Simulation summary

PBEsol run on Ru [P63/mmc], (20-21) surface plane, unreconstructed, terrace ending in a close pair of planes, vicinal to (10-11), lowest-energy edge termination in PBEsol, whose least coordinated atom is Ru with 8 neighbours (remark: not checked against measurements) finished: surface energy γ = 3.5 J m⁻²